{"formula": "MgCdZn2O4", "sg": "I-42m", "case": "(114) surface", "xc": "r²SCAN", "surface energy [J/m²]": 1.40}
{"formula": "Fe3Co5", "sg": "Cmmm", "case": "j: 0.3, double counting: fixed, bands: r2scan, kelvin: 600", "xc": "r2SCAN+DMFT at 600 K with J = 0.3 eV and a fixed double counting", "remark": "with mostly assumed scattering", "paramagnet's electronic thermal conductivity at 600 K by DMFT [W/(m K)]": 58.8}
{"formula": "CaRhAs2", "sg": "Cmcm", "case": "(001) surface", "xc": "r2SCAN+rVV10", "surface energy [J/m²]": 0.76}
{"formula": "tetragonal Ca3ScSi8", "sg": "P-4m2, no. 115", "xc": "r²SCAN", "net moment [μB per atom]": 0.00}
{"formula": "rhombohedral ZnInPS", "sg": "R3m, no. 160", "xc": "r²SCAN", "lattice thermal conductivity in its best direction at 300 K by the Boltzmann equation in r2SCAN [W/(m K)]": 15.18, "rise in the lattice thermal conductivity in r2SCAN at 300 K with one isotope of each element [%]": 1.52}
{"formula": "monoclinic Ti3Nb2C4(001)", "sg": "C2/m, no. 12", "xc": "r²SCAN", "surface energy [J/m²]": 2.49}
{"formula": "orthorhombic Hf2ZnN", "sg": "Cmcm, no. 63", "xc": "r²SCAN", "volume [Å³ per atom]": 14.9}
{"formula": "YPt2B2C", "sg": "I4/mmm", "xc": "the bands' velocities (r2SCAN, with PBEsol's spin-orbit correction)", "plasma energy in r2SCAN, with any correction for spin-orbit coupling [eV]": 4.84}
{"formula": "monoclinic Ti6N5", "sg": "C2/m, no. 12", "xc": "r²SCAN", "spread of the superconducting gap over the Fermi surface in r2SCAN, with any correction for spin-orbit coupling [%]": 54, "London penetration depth without defects in r2SCAN, with any correction for spin-orbit coupling [nm]": 71, "coherence length without defects [nm]": 92, "product of λ and the phonons' mean square energy in r2SCAN, with any correction for spin-orbit coupling [meV²]": 1127, "logarithmic mean energy of the phonons that couple in r2SCAN, with any correction for spin-orbit coupling [meV]": 39.5}
{"formula": "orthorhombic Na2CrO4", "sg": "Cmcm, no. 63", "xc": "HSE", "computed band gap [eV]": 4.28}
{"formula": "gamma′-TiCo3", "xc": "r²SCAN", "largest atomic moment [μB]": 1.33, "magnetisation [T]": 0.72, "size of the spin polarisation at Fermi level [%]": 93}
{"formula": "orthorhombic perovskite NdGaO3", "experiment": "density = 7.561 g/cm³ (perovskite, from unit-cell volume)", "xc": "r²SCAN", "density [g/cm³]": 7.52, "energy above competing phases [meV/atom]": 0}